Simulation summary

- ordered Mg0.75Cd0.25O (P3m1, no. 156): vdW-DF3-opt1 volume 12.9 Å³/atom
- ordered Cd0.8Mg0.2Se0.8Te0.2 (Imm2, no. 44): HSE06 lowest optical phonon at the zone centre (negative if imaginary) 33.74 cm⁻¹